First-principles data

Compound	Space group	Case	Method	Result
CuBaSi	P-6m2	-	PET-OMAD-S (machine-learned potential)	volume 24.3 Å³/atom
Ga6FeY2	-	(111)-oriented film, thickness t ≈ 15 Å (ordered-cell indices), In substitution at the outermost Ga sites	r2SCAN	work function 4.29 eV
CrSnAgSe3(010) surface	Cmcm	film 14.4 angstroms in thickness	HSE06	largest spin moment on one atom 3.069 μB
SnCdO2	P21/m	-	HSE12	calculated band gap 1.81 eV